compound; system; theory; remark; result
F interstitial in amorphous In-Ga-Zn-O (In:Ga:Zn = 3:1:1); site where it relaxes to a fluoride ion in charge state -1, F coordinated to two In atoms at 2.20 and 2.26 Å, EF at the CBM, relative to ½F2; HISS; "a learned potential made the glass; not checked against measurements; one site in one model"; defect formation energy E^f[X^q] for q = -1 -4.00 eV
nitrogen substituting for oxygen in amorphous indium gallium zinc oxide (In:Ga:Zn = 2:1:3); at an O site originally bonded to Ga at 1.86 Å, Zn at 1.95 Å, Ga at 1.95 Å, Fermi level at the conduction band minimum, against ½N2 and ½O2; HISS; "a learned potential made the glass; not checked against measurements, and a related check on crystals missed; one site in one model"; "defect formation energy E^f[X^q] for q = +1 5.49 eV; defect formation energy E^f[X^q] for q = -1 3.39 eV"
CCHCH2CCCH2CHC adsorbed on Rh(211); -; RPBE//rev-vdW-DF2; the same calculation in rev-vdW-DF2 missed its lab check; formation energy (reference species: CH4(g), H2(g)) 10.51 eV
interstitial O in amorphous In-Ga-Zn oxide (In:Ga:Zn = 1:1:4); at a site where it rests at charge 0 as a peroxide ion, with O bonded to Zn at 2.09 Å, Zn at 2.48 Å, In at 2.58 Å, and O bonded to Zn at 2.07 Å, In at 2.20 Å, In at 2.23 Å, Fermi level at the conduction band minimum, against ½O2; HISS; "a learned potential made the glass; not checked against measurements, and a related check on crystals missed; a single hole may be bound too weakly; one site in one model"; defect formation energy E^f[X^q] for q = -1 -0.10 eV
chlorine substituting for oxygen in amorphous indium zinc oxide with In:Zn = 1:2; O site originally coordinated by two Zn (1.87, 1.89 Å) and one In (2.13 Å), Fermi level at the CBM, referenced to ½Cl2 and ½O2; HSE06 (relaxed in HSE06); "a learned potential made the glass; not checked against measurements; one site in one model"; defect formation energy E^f[X^q] for q = +1 0.70 eV
Ti(CH3CH(CH2)CH3)F3 adsorbed on Al-terminated γ-TiAl(110); -; rev-vdW-DF2; this method missed its lab check; ΔE_form (ref. Ti(s), CH4(g), HF(g), H2(g)) -4.16 eV
CHCC(C)CHCHC/Ir(211); -; optB88-vdW//rev-vdW-DF2; the same calculation in rev-vdW-DF2 missed its lab check; formation energy (reference species: CH4(g), H2(g)) 7.29 eV
O vacancy holding two H in amorphous In-Zn oxide (In:Zn = 1:1); average over sites, Fermi energy at the conduction band bottom, with respect to ½O2 and ½H2; DD-PBE0; "a learned potential made the glass; not checked against measurements"; "defect formation energy E^f[X^q] for q = +2 2.33 eV; defect formation energy E^f[X^q] for q = 0 3.91 eV"